{"compound": "BaAu2P4", "space_group": "Fddd", "method": "r2SCAN meta-GGA", "calculated E_gap [eV]": 0.10}
{"compound": "RbBiMgNiO₆", "space_group": "#149", "method": "r2SCAN+rVV10", "formation energy [eV per atom]": -1.52}
{"compound": "CsVN₂", "space_group": "#227", "method": "r2SCAN+rVV10", "formation energy [eV per atom]": -1.03}
{"compound": "Au₂ReBr₆", "space_group": "#12", "method": "r2SCAN+rVV10", "formation energy [eV per atom]": -0.21}